Relaxed structures from a DFT study of interstitial H near the interface of pseudomorphic Al0.5Ga0.5N on GaN(0001)

They can include metastable forms and reference structures, such as a clean host or a free molecule. Learned potentials proposed many of the starting structures, and made any amorphous part.

A periodic cell (Al40Ga120HN160, charge +1), relaxed in r2SCAN:
321
Lattice="12.7344 0 0 0 11.0283 0 0 0 25.6158" pbc="T T T"
N 0.002 1.84 0.723
N 3.182 1.839 0.679
N 6.369 1.84 0.723
N 9.549 1.839 0.677
N 1.59 4.596 0.678
N 4.777 4.598 0.724
N 7.958 4.596 0.677
N 11.144 4.598 0.722
N 3.185 7.355 0.723
N 6.366 7.353 0.677
N 9.552 7.354 0.723
N 12.732 7.353 0.677
N 1.593 10.112 0.724
N 4.774 10.11 0.678
N 7.961 10.111 0.722
N 11.14 10.109 0.677
Ga 1.597 0.923 1.341
Ga 4.77 0.917 1.329
Ga 7.965 0.923 1.34
Ga 11.136 0.917 1.328
Ga 0.004 3.681 1.339
Ga 3.178 3.675 1.329
Ga 6.373 3.681 1.339
Ga 9.545 3.675 1.328
Ga 1.586 6.433 1.328
Ga 4.781 6.439 1.34
Ga 7.954 6.432 1.329
Ga 11.147 6.438 1.341
Ga 3.189 9.195 1.341
Ga 6.362 9.189 1.329
Ga 9.556 9.194 1.341
Ga 12.728 9.189 1.329
N 1.593 0.923 3.301
N 4.773 0.921 3.293
N 7.961 0.922 3.297
N 11.139 0.92 3.29
N 0 3.681 3.296
N 3.181 3.679 3.293
N 6.37 3.681 3.296
N 9.548 3.678 3.29
N 1.589 6.438 3.29
N 4.777 6.44 3.297
N 7.957 6.435 3.291
N 11.144 6.437 3.298
N 3.185 9.194 3.298
N 6.366 9.192 3.291
N 9.552 9.194 3.298
N 12.731 9.192 3.291
Ga 3.184 1.842 3.921
Ga 6.369 1.841 3.916
Ga 9.551 1.842 3.923
Ga 12.73 1.842 3.916
Ga 1.588 4.602 3.917
Ga 4.778 4.601 3.913
Ga 7.961 4.599 3.923
Ga 11.14 4.598 3.919
Ga -0.001 7.356 3.923
Ga 3.182 7.355 3.92
Ga 6.369 7.356 3.923
Ga 9.55 7.355 3.92
Ga 1.59 10.11 3.917
Ga 4.777 10.111 3.921
Ga 7.959 10.112 3.92
Ga 11.142 10.113 3.924
N 3.183 1.845 5.891
N 6.371 1.844 5.879
N 9.55 1.842 5.884
N 12.729 1.844 5.879
N 1.585 4.605 5.879
N 4.781 4.605 5.877
N 7.96 4.6 5.884
N 11.14 4.6 5.882
N 3.183 7.358 5.885
N 6.369 7.358 5.885
N 9.55 7.356 5.883
N 12.732 7.358 5.885
N 1.59 10.11 5.882
N 4.776 10.111 5.884
N 7.959 10.113 5.883
N 11.141 10.113 5.885
Ga 1.579 0.919 6.491
Ga 4.786 0.92 6.492
Ga 7.961 0.922 6.51
Ga 11.139 0.922 6.51
Ga 3.183 3.7 6.477
Ga 6.37 3.681 6.506
Ga 9.55 3.68 6.51
Ga 12.729 3.681 6.506
Ga 1.589 6.443 6.509
Ga 4.777 6.442 6.508
Ga 7.96 6.438 6.511
Ga 11.14 6.437 6.511
Ga 3.182 9.195 6.512
Ga 6.37 9.194 6.51
Ga 9.55 9.193 6.512
Ga 12.73 9.194 6.51
N 3.183 3.719 8.449
N 1.586 0.928 8.466
N 4.777 0.929 8.464
N 7.958 0.921 8.475
N 11.141 0.922 8.472
N 6.368 3.68 8.473
N 9.55 3.679 8.471
N 12.731 3.68 8.473
N 1.59 6.443 8.473
N 4.775 6.443 8.475
N 7.959 6.437 8.472
N 11.141 6.437 8.474
N 3.182 9.2 8.481
N 6.367 9.196 8.474
N 9.549 9.193 8.475
N 12.732 9.196 8.474
Ga 3.182 1.89 8.943
Ga 6.372 1.843 9.098
Ga 9.551 1.843 9.099
Ga 12.724 1.844 9.098
Ga 1.579 4.609 9.088
Ga 4.786 4.608 9.09
Ga 7.963 4.601 9.101
Ga 11.136 4.6 9.103
Ga 3.182 7.358 9.104
Ga 6.372 7.357 9.1
Ga 9.549 7.355 9.105
Ga 12.73 7.357 9.1
Ga 1.582 10.111 9.099
Ga 4.783 10.112 9.096
Ga 7.96 10.112 9.106
Ga 11.139 10.113 9.104
H 3.197 0.733 10.673
N 3.184 1.704 11.016
N 6.392 1.845 11.065
N 9.552 1.843 11.058
N 12.703 1.845 11.065
N 1.597 4.57 11.052
N 4.769 4.568 11.058
N 7.962 4.599 11.059
N 11.138 4.596 11.065
N 0.004 7.343 11.059
N 3.18 7.348 11.068
N 6.365 7.344 11.059
N 9.547 7.35 11.066
N 1.588 10.118 11.073
N 4.777 10.123 11.068
N 7.954 10.105 11.069
N 11.145 10.107 11.063
Ga 7.983 0.914 11.701
Ga 11.116 0.912 11.711
Ga 3.182 3.735 11.721
Ga 6.386 3.681 11.702
Ga 9.548 3.677 11.709
Ga 12.717 3.68 11.703
Ga 1.588 6.43 11.707
Ga 4.777 6.433 11.696
Ga 7.96 6.432 11.709
Ga 11.139 6.433 11.698
Ga 3.184 9.184 11.711
Ga 6.371 9.175 11.708
Ga 9.551 9.185 11.698
Ga 12.725 9.174 11.708
Ga 1.459 0.895 11.772
Ga 4.91 0.894 11.787
N 3.151 3.63 13.649
N 0.028 3.688 13.65
N 4.805 6.438 13.645
N 11.173 6.447 13.648
N 9.582 9.204 13.65
N 1.611 0.931 13.677
N 4.756 0.895 13.701
N 7.992 0.932 13.652
N 11.109 0.896 13.675
N 6.401 3.688 13.65
N 9.519 3.653 13.673
N 1.562 6.402 13.668
N 7.928 6.411 13.672
N 3.215 9.203 13.656
N 6.334 9.165 13.672
N 12.704 9.165 13.672
Al 3.183 1.822 14.272
Ga 6.389 1.842 14.298
Al 9.551 1.835 14.265
Ga 12.716 1.842 14.297
Al 1.584 4.585 14.261
Ga 4.785 4.588 14.276
Al 7.963 4.594 14.263
Ga 11.139 4.595 14.276
Ga 3.184 7.342 14.276
Al 6.368 7.344 14.26
Ga 9.552 7.35 14.274
Al 12.733 7.343 14.26
Ga 1.589 10.09 14.29
Al 4.778 10.09 14.277
Ga 7.962 10.103 14.276
Al 11.141 10.102 14.262
N 1.562 4.566 16.148
N 3.15 1.812 16.155
N 9.517 1.814 16.155
N 0.027 1.851 16.239
N 6.399 1.852 16.24
N 4.802 4.604 16.224
N 7.925 4.571 16.153
N 11.173 4.608 16.228
N 6.332 7.327 16.151
N 12.703 7.326 16.151
N 3.213 7.363 16.227
N 9.58 7.365 16.227
N 1.621 10.12 16.235
N 4.742 10.083 16.161
N 7.988 10.121 16.229
N 11.11 10.085 16.154
Al 1.595 0.916 16.805
Ga 4.768 0.908 16.811
Al 7.966 0.915 16.806
Ga 11.13 0.907 16.811
Al 0.003 3.676 16.804
Ga 3.175 3.665 16.811
Al 6.373 3.677 16.805
Ga 9.542 3.667 16.806
Ga 1.583 6.422 16.804
Al 4.779 6.43 16.799
Ga 7.951 6.424 16.805
Al 11.146 6.431 16.799
Al 3.188 9.185 16.805
Ga 6.361 9.178 16.808
Al 9.555 9.187 16.8
Ga 12.723 9.178 16.808
N 1.627 0.935 18.692
N 7.994 0.935 18.693
N 0.035 3.694 18.691
N 6.401 3.694 18.692
N 4.81 6.448 18.688
N 11.178 6.45 18.689
N 3.218 9.205 18.693
N 9.586 9.207 18.689
N 4.743 0.897 18.762
N 11.11 0.897 18.763
N 3.151 3.653 18.761
N 9.518 3.654 18.76
N 1.56 6.41 18.758
N 7.927 6.411 18.759
N 6.335 9.167 18.761
N 12.702 9.167 18.761
Ga 0.007 1.84 19.336
Al 3.179 1.831 19.337
Ga 6.375 1.84 19.337
Al 9.546 1.832 19.335
Al 1.587 4.589 19.335
Ga 4.783 4.596 19.338
Al 7.955 4.59 19.334
Ga 11.15 4.597 19.335
Al 6.362 7.345 19.333
Al 12.729 7.345 19.333
Ga 3.191 7.352 19.336
Ga 9.558 7.354 19.334
Ga 1.599 10.109 19.337
Al 4.771 10.102 19.335
Ga 7.967 10.109 19.337
Al 11.137 10.102 19.335
N 3.148 1.816 21.224
N 9.515 1.816 21.224
N 1.557 4.572 21.223
N 7.923 4.573 21.223
N 6.331 7.329 21.222
N 12.699 7.329 21.222
N 4.74 10.087 21.223
N 11.107 10.086 21.223
N 0.031 1.854 21.293
N 6.398 1.854 21.293
N 4.806 4.611 21.294
N 11.174 4.611 21.292
N 3.215 7.368 21.293
N 9.582 7.368 21.291
N 1.623 10.125 21.293
N 7.99 10.125 21.293
Al 1.596 0.92 21.865
Ga 4.766 0.912 21.865
Al 7.963 0.92 21.865
Ga 11.133 0.912 21.864
Al 0.004 3.677 21.865
Ga 3.174 3.669 21.865
Al 6.372 3.677 21.865
Ga 9.542 3.669 21.863
Ga 1.583 6.426 21.864
Al 4.78 6.434 21.865
Ga 7.95 6.426 21.863
Al 11.147 6.434 21.864
Al 3.188 9.191 21.865
Ga 6.358 9.183 21.864
Al 9.555 9.191 21.865
Ga 12.725 9.183 21.864
N 1.628 0.94 23.758
N 4.741 0.899 23.821
N 7.995 0.94 23.758
N 11.108 0.899 23.82
N 0.036 3.697 23.758
N 3.149 3.656 23.822
N 6.403 3.697 23.758
N 9.516 3.656 23.82
N 1.557 6.413 23.821
N 7.925 6.413 23.82
N 4.811 6.454 23.758
N 11.178 6.454 23.757
N 3.219 9.211 23.758
N 6.333 9.17 23.82
N 9.587 9.211 23.757
N 12.7 9.17 23.82
Ga 0.005 1.841 24.387
Al 3.181 1.836 24.395
Ga 6.372 1.841 24.387
Al 9.548 1.836 24.394
Al 1.589 4.594 24.395
Ga 4.78 4.598 24.387
Al 7.956 4.594 24.394
Ga 11.147 4.598 24.386
Ga 3.188 7.355 24.386
Al 6.365 7.351 24.394
Ga 9.556 7.355 24.386
Al 12.731 7.351 24.394
Ga 1.597 10.112 24.387
Al 4.773 10.107 24.395
Ga 7.964 10.112 24.386
Al 11.139 10.107 24.394

A periodic cell (Al40Ga120HN160, charge +1), relaxed in r2SCAN:
321
Lattice="12.7344 0 0 0 11.0283 0 0 0 25.6158" pbc="T T T"
N 0 1.84 0.724
N 3.181 1.839 0.686
N 6.368 1.841 0.731
N 9.549 1.838 0.678
N 1.588 4.595 0.679
N 4.776 4.598 0.724
N 7.957 4.594 0.678
N 11.143 4.597 0.724
N 3.183 7.355 0.732
N 6.365 7.353 0.685
N 9.553 7.353 0.723
N 12.73 7.352 0.678
N 1.593 10.11 0.731
N 4.773 10.109 0.697
N 7.96 10.11 0.731
N 11.14 10.11 0.678
Ga 1.591 0.925 1.34
Ga 4.769 0.925 1.326
Ga 7.967 0.925 1.339
Ga 11.136 0.917 1.329
Ga 0.002 3.68 1.341
Ga 3.176 3.679 1.327
Ga 6.373 3.685 1.339
Ga 9.546 3.674 1.328
Ga 1.581 6.429 1.327
Ga 4.779 6.435 1.34
Ga 7.958 6.429 1.326
Ga 11.147 6.435 1.341
Ga 3.182 9.191 1.34
Ga 6.368 9.185 1.326
Ga 9.559 9.191 1.339
Ga 12.724 9.186 1.327
N 1.589 0.922 3.299
N 4.772 0.922 3.317
N 7.963 0.922 3.299
N 11.139 0.918 3.292
N -0.001 3.677 3.299
N 3.18 3.68 3.29
N 6.368 3.683 3.298
N 9.549 3.675 3.291
N 1.585 6.433 3.29
N 4.776 6.433 3.3
N 7.96 6.432 3.289
N 11.143 6.434 3.3
N 3.186 9.193 3.327
N 6.365 9.19 3.318
N 9.554 9.19 3.297
N 12.73 9.188 3.29
Ga 4.778 10.114 3.842
Ga 9.556 1.842 3.93
Ga 12.727 1.841 3.926
Ga 3.167 1.851 3.92
Ga 6.381 1.85 3.917
Ga 1.585 4.596 3.925
Ga 4.773 4.593 3.926
Ga 7.965 4.596 3.925
Ga 11.141 4.595 3.926
Ga 3.178 7.335 3.92
Ga 6.371 7.335 3.921
Ga 9.553 7.351 3.925
Ga 12.731 7.352 3.929
Ga 1.573 10.116 3.92
Ga 7.975 10.116 3.918
Ga 11.143 10.112 3.926
N 9.551 1.837 5.888
N 12.73 1.837 5.886
N 3.158 1.861 5.878
N 6.386 1.859 5.877
N 1.579 4.594 5.883
N 4.773 4.594 5.887
N 7.969 4.592 5.883
N 11.14 4.594 5.886
N 3.173 7.324 5.879
N 6.375 7.321 5.879
N 9.552 7.353 5.886
N 12.73 7.354 5.888
N 1.565 10.116 5.879
N 7.983 10.116 5.878
N 11.142 10.115 5.884
N 4.77 10.105 5.98
Ga 1.578 0.924 6.531
Ga 7.967 0.924 6.531
Ga 11.141 0.921 6.526
Ga 4.771 1.079 6.512
Ga 3.168 3.702 6.527
Ga 6.378 3.701 6.527
Ga 9.556 3.672 6.526
Ga 12.725 3.672 6.526
Ga 1.569 6.417 6.527
Ga 4.772 6.425 6.531
Ga 7.98 6.414 6.527
Ga 11.14 6.428 6.525
Ga 3.06 9.118 6.517
Ga 6.496 9.111 6.514
Ga 9.573 9.187 6.527
Ga 12.711 9.188 6.527
H 4.801 10.142 7.004
N 1.589 0.918 8.482
N 4.773 0.916 8.461
N 7.956 0.918 8.482
N 11.14 0.918 8.479
N 3.181 3.676 8.478
N 6.365 3.676 8.48
N 9.549 3.675 8.479
N 12.731 3.675 8.481
N 1.589 6.433 8.479
N 4.772 6.433 8.482
N 7.957 6.433 8.478
N 11.14 6.432 8.481
N 3.182 9.19 8.469
N 6.363 9.191 8.463
N 9.548 9.189 8.481
N 12.732 9.19 8.479
Ga 3.177 1.841 9.122
Ga 6.369 1.839 9.124
Ga 9.552 1.84 9.121
Ga 12.728 1.838 9.123
Ga 1.587 4.594 9.122
Ga 4.772 4.593 9.124
Ga 7.961 4.594 9.122
Ga 11.139 4.594 9.122
Ga 3.179 7.345 9.125
Ga 6.367 7.346 9.122
Ga 9.55 7.35 9.123
Ga 12.731 7.351 9.121
Ga 1.583 10.11 9.125
Ga 7.96 10.11 9.124
Ga 11.141 10.111 9.122
Ga 4.773 10.108 9.164
N 3.185 1.838 11.069
N 6.361 1.835 11.074
N 9.55 1.838 11.071
N 12.73 1.836 11.076
N 1.592 4.596 11.071
N 4.771 4.593 11.076
N 7.958 4.596 11.071
N 11.138 4.593 11.076
N 0 7.353 11.071
N 3.179 7.351 11.076
N 6.367 7.354 11.069
N 9.546 7.35 11.076
N 1.588 10.107 11.076
N 4.775 10.11 11.084
N 7.952 10.107 11.075
N 11.142 10.11 11.071
Ga 1.59 0.92 11.711
Ga 4.771 0.925 11.729
Ga 7.959 0.92 11.71
Ga 11.138 0.918 11.721
Ga 3.179 3.676 11.721
Ga 6.366 3.678 11.71
Ga 9.547 3.674 11.721
Ga 12.732 3.676 11.71
Ga 1.586 6.431 11.721
Ga 4.774 6.433 11.711
Ga 7.956 6.431 11.721
Ga 11.141 6.433 11.71
Ga 3.176 9.187 11.718
Ga 6.369 9.185 11.729
Ga 9.551 9.19 11.71
Ga 12.729 9.188 11.721
N 1.622 0.937 13.659
N 4.742 0.901 13.685
N 7.988 0.937 13.659
N 11.109 0.901 13.682
N 0.03 3.694 13.659
N 3.151 3.657 13.682
N 6.396 3.694 13.659
N 9.517 3.658 13.682
N 1.559 6.415 13.682
N 7.925 6.415 13.682
N 4.805 6.452 13.659
N 11.172 6.452 13.659
N 3.213 9.208 13.662
N 6.334 9.172 13.685
N 9.58 9.209 13.659
N 12.701 9.172 13.682
Ga -0.001 1.839 14.281
Al 3.181 1.838 14.271
Ga 6.368 1.839 14.283
Al 9.549 1.838 14.268
Al 1.59 4.595 14.268
Ga 4.775 4.595 14.282
Al 7.957 4.595 14.268
Ga 11.142 4.596 14.281
Ga 3.183 7.351 14.283
Al 6.365 7.351 14.271
Ga 9.55 7.353 14.281
Al 12.732 7.352 14.268
Ga 1.59 10.111 14.283
Al 4.774 10.109 14.272
Ga 7.96 10.111 14.283
Al 11.141 10.109 14.268
N 3.149 1.819 16.163
N 9.516 1.819 16.161
N 0.028 1.855 16.236
N 6.395 1.855 16.238
N 1.557 4.576 16.161
N 4.803 4.612 16.237
N 7.924 4.576 16.161
N 11.17 4.612 16.236
N 6.332 7.333 16.163
N 12.7 7.333 16.161
N 3.212 7.369 16.238
N 9.578 7.369 16.236
N 1.62 10.127 16.238
N 4.741 10.09 16.163
N 7.987 10.127 16.238
N 11.108 10.09 16.161
Al 1.594 0.922 16.805
Ga 4.765 0.915 16.81
Al 7.962 0.922 16.805
Ga 11.133 0.914 16.808
Al 0.003 3.679 16.803
Ga 3.174 3.672 16.809
Al 6.37 3.679 16.805
Ga 9.541 3.671 16.808
Ga 1.582 6.428 16.809
Al 4.778 6.436 16.805
Ga 7.949 6.428 16.809
Al 11.145 6.436 16.803
Al 3.186 9.193 16.805
Ga 6.357 9.185 16.81
Al 9.553 9.193 16.804
Ga 12.724 9.185 16.809
N 1.625 0.939 18.698
N 7.992 0.939 18.698
N 0.034 3.697 18.696
N 6.4 3.696 18.698
N 4.809 6.454 18.698
N 11.176 6.454 18.696
N 3.217 9.211 18.698
N 9.584 9.211 18.697
N 4.742 0.9 18.768
N 11.109 0.901 18.766
N 3.15 3.658 18.767
N 9.517 3.658 18.766
N 1.558 6.415 18.767
N 7.925 6.415 18.767
N 6.333 9.172 18.768
N 12.701 9.172 18.767
Ga 0.006 1.843 19.335
Al 3.178 1.836 19.336
Ga 6.373 1.843 19.337
Al 9.545 1.836 19.335
Al 1.586 4.593 19.335
Ga 4.781 4.6 19.337
Al 7.953 4.593 19.335
Ga 11.149 4.6 19.334
Al 6.361 7.35 19.336
Al 12.728 7.35 19.335
Ga 3.189 7.357 19.337
Ga 9.557 7.357 19.335
Ga 1.598 10.114 19.337
Al 4.769 10.107 19.337
Ga 7.965 10.114 19.337
Al 11.136 10.107 19.335
N 3.147 1.818 21.23
N 9.513 1.818 21.228
N 1.555 4.575 21.228
N 7.922 4.575 21.228
N 6.33 7.333 21.23
N 12.698 7.332 21.228
N 4.739 10.089 21.231
N 11.106 10.089 21.228
N 0.03 1.856 21.298
N 6.396 1.856 21.3
N 4.805 4.614 21.3
N 11.172 4.614 21.297
N 3.214 7.372 21.3
N 9.58 7.371 21.298
N 1.622 10.128 21.3
N 7.988 10.128 21.3
Al 1.595 0.922 21.866
Ga 4.765 0.914 21.866
Al 7.962 0.922 21.866
Ga 11.133 0.914 21.862
Al 0.003 3.679 21.863
Ga 3.173 3.671 21.863
Al 6.37 3.679 21.865
Ga 9.541 3.672 21.862
Ga 1.582 6.429 21.863
Al 4.778 6.437 21.866
Ga 7.949 6.429 21.863
Al 11.146 6.436 21.863
Al 3.187 9.194 21.867
Ga 6.357 9.186 21.866
Al 9.554 9.193 21.864
Ga 12.724 9.186 21.863
N 1.627 0.94 23.764
N 4.74 0.899 23.831
N 7.993 0.94 23.764
N 11.107 0.9 23.823
N 0.035 3.698 23.76
N 3.148 3.656 23.826
N 6.402 3.697 23.763
N 9.516 3.657 23.823
N 1.557 6.414 23.825
N 7.923 6.414 23.825
N 4.81 6.456 23.765
N 11.178 6.455 23.759
N 3.22 9.213 23.767
N 6.331 9.172 23.831
N 9.585 9.212 23.762
N 12.7 9.171 23.825
Ga 0.003 1.842 24.384
Al 3.179 1.838 24.395
Ga 6.372 1.842 24.386
Al 9.548 1.838 24.393
Al 1.587 4.594 24.393
Ga 4.779 4.598 24.384
Al 7.957 4.594 24.392
Ga 11.146 4.599 24.384
Ga 3.186 7.355 24.387
Al 6.364 7.351 24.395
Ga 9.556 7.355 24.384
Al 12.73 7.351 24.393
Ga 1.595 10.113 24.386
Al 4.772 10.108 24.4
Ga 7.964 10.113 24.386
Al 11.139 10.109 24.393

A periodic cell (Al40Ga120HN160, charge +1), relaxed in r2SCAN:
321
Lattice="12.7344 0 0 0 11.0283 0 0 0 25.6158" pbc="T T T"
N -0.001 1.835 0.727
N 3.18 1.834 0.682
N 6.368 1.835 0.727
N 9.547 1.834 0.681
N 1.588 4.588 0.681
N 4.776 4.59 0.726
N 7.956 4.59 0.681
N 11.142 4.592 0.727
N 3.184 7.348 0.73
N 6.365 7.347 0.68
N 12.729 7.347 0.68
N 9.551 7.35 0.727
N 1.592 10.107 0.73
N 4.772 10.105 0.684
N 7.96 10.107 0.726
N 11.138 10.105 0.681
Ga 1.594 0.921 1.341
Ga 4.769 0.915 1.329
Ga 7.963 0.919 1.343
Ga 11.135 0.913 1.331
Ga 0.002 3.675 1.343
Ga 3.177 3.669 1.331
Ga 6.372 3.675 1.343
Ga 9.544 3.669 1.332
Ga 1.581 6.423 1.324
Ga 4.783 6.429 1.337
Ga 7.954 6.426 1.331
Ga 11.144 6.432 1.343
Ga 3.187 9.189 1.341
Ga 6.364 9.183 1.327
Ga 9.554 9.19 1.343
Ga 12.724 9.183 1.327
N 1.591 0.918 3.302
N 4.772 0.916 3.295
N 7.96 0.915 3.303
N 11.138 0.913 3.295
N 3.18 3.668 3.297
N 6.369 3.671 3.303
N 9.547 3.67 3.295
N 12.732 3.671 3.303
N 1.581 6.421 3.289
N 4.782 6.423 3.296
N 7.957 6.427 3.294
N 11.141 6.429 3.302
N 3.184 9.183 3.309
N 6.368 9.183 3.291
N 9.551 9.186 3.302
N 12.726 9.183 3.291
Ga 3.183 1.833 3.929
Ga 6.368 1.833 3.923
Ga 9.55 1.835 3.929
Ga 12.728 1.833 3.923
Ga 1.588 4.585 3.926
Ga 4.775 4.584 3.922
Ga 7.96 4.591 3.928
Ga 11.138 4.59 3.924
Ga 3.181 7.327 3.889
Ga 6.37 7.347 3.923
Ga 9.548 7.347 3.924
Ga 12.729 7.347 3.923
Ga 1.578 10.108 3.904
Ga 4.786 10.109 3.908
Ga 7.96 10.105 3.923
Ga 11.139 10.106 3.927
N 3.182 1.827 5.896
N 6.366 1.831 5.889
N 9.549 1.834 5.89
N 12.731 1.831 5.889
N 1.589 4.584 5.889
N 4.774 4.584 5.888
N 7.958 4.591 5.889
N 11.14 4.59 5.887
N 3.181 7.307 5.864
N 6.367 7.348 5.888
N 9.548 7.348 5.887
N 12.731 7.348 5.888
N 1.586 10.099 5.879
N 4.777 10.099 5.881
N 7.957 10.106 5.887
N 11.141 10.106 5.889
Ga 3.182 9.136 6.356
Ga 1.582 0.915 6.513
Ga 4.781 0.916 6.514
Ga 7.96 0.915 6.52
Ga 11.137 0.915 6.52
Ga 3.182 3.669 6.518
Ga 6.369 3.671 6.516
Ga 9.549 3.672 6.519
Ga 12.727 3.67 6.516
Ga 1.577 6.418 6.505
Ga 4.785 6.418 6.504
Ga 7.961 6.427 6.517
Ga 11.136 6.427 6.517
Ga 6.373 9.184 6.514
Ga 9.548 9.185 6.516
Ga 12.725 9.184 6.514
H 3.177 10.291 8.081
N 3.181 9.325 8.44
N 1.589 0.906 8.488
N 4.774 0.907 8.485
N 7.955 0.921 8.482
N 11.141 0.921 8.48
N 0 3.685 8.478
N 3.181 3.678 8.479
N 6.361 3.685 8.478
N 9.549 3.676 8.477
N 7.958 6.43 8.476
N 11.138 6.43 8.478
N 1.592 6.458 8.469
N 4.77 6.458 8.471
N 6.392 9.181 8.477
N 9.548 9.185 8.477
N 12.705 9.181 8.477
Ga 3.182 1.844 9.128
Ga 9.55 1.843 9.116
Ga 6.37 1.851 9.117
Ga 12.724 1.851 9.117
Ga 1.589 4.596 9.114
Ga 4.773 4.595 9.116
Ga 7.962 4.596 9.115
Ga 11.135 4.594 9.118
Ga 3.179 7.292 9.129
Ga 6.383 7.349 9.121
Ga 9.547 7.349 9.118
Ga 12.715 7.349 9.121
Ga 7.979 10.114 9.121
Ga 11.118 10.115 9.119
Ga 1.454 10.132 9.198
Ga 4.908 10.134 9.194
N 3.183 1.845 11.075
N 6.361 1.844 11.073
N 9.551 1.843 11.069
N 12.731 1.844 11.073
N 1.594 4.609 11.065
N 4.768 4.607 11.07
N 7.959 4.6 11.068
N 11.137 4.597 11.073
N 3.179 7.379 11.051
N 6.37 7.36 11.07
N 9.546 7.355 11.075
N 12.732 7.359 11.07
N 1.574 10.114 11.108
N 4.788 10.116 11.102
N 7.956 10.113 11.077
N 11.141 10.115 11.071
Ga 1.587 0.94 11.725
Ga 4.775 0.938 11.736
Ga 7.959 0.927 11.71
Ga 11.137 0.924 11.721
Ga 3.179 3.686 11.72
Ga 6.367 3.686 11.708
Ga 9.546 3.678 11.719
Ga 12.732 3.686 11.708
Ga 1.581 6.441 11.719
Ga 4.78 6.444 11.708
Ga 7.959 6.432 11.721
Ga 11.137 6.434 11.71
Ga 3.183 9.207 11.72
Ga 6.382 9.186 11.743
Ga 9.55 9.194 11.713
Ga 12.71 9.186 11.743
N 1.621 0.944 13.665
N 4.742 0.908 13.688
N 7.988 0.942 13.658
N 11.11 0.905 13.682
N 0.031 3.701 13.656
N 3.15 3.664 13.68
N 6.395 3.701 13.656
N 9.517 3.662 13.681
N 1.561 6.423 13.676
N 7.925 6.419 13.681
N 4.802 6.46 13.652
N 11.172 6.456 13.658
N 3.213 9.215 13.659
N 6.337 9.175 13.693
N 9.58 9.213 13.66
N 12.698 9.175 13.693
Al 3.182 1.846 14.275
Ga 6.369 1.846 14.285
Al 9.549 1.843 14.269
Ga 12.731 1.846 14.285
Al 1.59 4.601 14.268
Ga 4.774 4.602 14.281
Al 7.957 4.599 14.268
Ga 11.141 4.6 14.281
Ga 3.183 7.359 14.286
Al 6.366 7.354 14.273
Ga 9.55 7.357 14.284
Al 12.731 7.354 14.274
Ga 1.589 10.116 14.288
Al 4.775 10.115 14.275
Ga 7.962 10.117 14.288
Al 11.137 10.115 14.275
N 3.148 1.823 16.163
N 9.515 1.822 16.16
N 0.027 1.859 16.237
N 6.395 1.859 16.237
N 1.557 4.581 16.159
N 4.803 4.617 16.234
N 7.924 4.579 16.16
N 11.17 4.615 16.235
N 6.331 7.335 16.162
N 12.7 7.335 16.163
N 3.211 7.373 16.236
N 9.578 7.372 16.237
N 1.619 10.13 16.238
N 4.74 10.094 16.163
N 7.987 10.13 16.239
N 11.107 10.094 16.164
Al 1.594 0.926 16.807
Ga 4.765 0.918 16.812
Al 7.962 0.925 16.807
Ga 11.132 0.918 16.812
Al 0.002 3.683 16.806
Ga 3.173 3.676 16.811
Al 6.37 3.683 16.806
Ga 9.54 3.674 16.81
Ga 1.581 6.431 16.813
Al 4.778 6.439 16.808
Ga 7.949 6.43 16.811
Al 11.145 6.438 16.806
Al 3.186 9.197 16.809
Ga 6.357 9.188 16.812
Al 9.553 9.195 16.808
Ga 12.723 9.188 16.812
N 1.625 0.941 18.697
N 7.992 0.941 18.697
N 0.033 3.699 18.696
N 6.399 3.698 18.696
N 4.808 6.455 18.698
N 11.175 6.455 18.697
N 3.216 9.212 18.698
N 9.584 9.212 18.698
N 4.741 0.902 18.767
N 11.108 0.902 18.767
N 3.149 3.66 18.766
N 9.517 3.659 18.766
N 1.558 6.416 18.767
N 7.925 6.416 18.766
N 6.333 9.173 18.767
N 12.7 9.173 18.767
Ga 0.005 1.844 19.339
Al 3.177 1.837 19.338
Ga 6.373 1.844 19.339
Al 9.544 1.837 19.338
Al 1.585 4.594 19.338
Ga 4.781 4.601 19.339
Al 7.952 4.594 19.337
Ga 11.148 4.601 19.338
Ga 3.189 7.358 19.34
Al 6.361 7.351 19.338
Ga 9.556 7.358 19.339
Al 12.727 7.351 19.338
Ga 1.597 10.115 19.34
Al 4.769 10.108 19.338
Ga 7.965 10.115 19.339
Al 11.136 10.108 19.338
N 3.146 1.817 21.229
N 9.513 1.818 21.228
N 1.554 4.574 21.229
N 7.922 4.574 21.228
N 6.33 7.331 21.229
N 12.697 7.331 21.229
N 4.738 10.088 21.229
N 11.105 10.089 21.229
N 0.029 1.856 21.298
N 6.396 1.856 21.298
N 4.805 4.613 21.299
N 11.172 4.613 21.298
N 3.213 7.37 21.3
N 9.58 7.37 21.298
N 1.621 10.127 21.299
N 7.988 10.127 21.298
Al 1.594 0.921 21.868
Ga 4.765 0.914 21.866
Al 7.962 0.922 21.867
Ga 11.132 0.914 21.866
Al 0.002 3.678 21.867
Ga 3.173 3.671 21.866
Al 6.37 3.678 21.867
Ga 9.54 3.671 21.866
Ga 1.581 6.428 21.867
Al 4.778 6.435 21.868
Ga 7.949 6.427 21.866
Al 11.145 6.435 21.867
Al 3.186 9.193 21.868
Ga 6.356 9.185 21.866
Al 9.553 9.192 21.867
Ga 12.723 9.185 21.866
N 1.626 0.938 23.763
N 4.739 0.897 23.826
N 7.993 0.938 23.762
N 11.106 0.898 23.825
N 0.034 3.695 23.762
N 3.148 3.654 23.825
N 6.402 3.695 23.762
N 9.515 3.654 23.825
N 1.556 6.411 23.826
N 7.923 6.411 23.825
N 4.809 6.452 23.763
N 11.176 6.452 23.762
N 3.218 9.209 23.764
N 6.331 9.169 23.826
N 9.585 9.209 23.762
N 12.698 9.169 23.826
Ga 0.002 1.839 24.388
Al 3.179 1.834 24.396
Ga 6.371 1.839 24.388
Al 9.546 1.835 24.397
Al 1.587 4.59 24.396
Ga 4.779 4.595 24.387
Al 7.955 4.591 24.397
Ga 11.145 4.596 24.388
Al 6.364 7.348 24.395
Al 12.729 7.348 24.395
Ga 3.187 7.353 24.388
Ga 9.554 7.353 24.388
Ga 1.595 10.11 24.389
Al 4.771 10.106 24.397
Ga 7.963 10.111 24.387
Al 11.137 10.106 24.396
